TiSiO4 [F-43m], on the lattice of SnSiO4 by PBEsol => mean NN distance 1.700 Å, mean distance between the titanium site and the 4 closest atoms 1.851 Å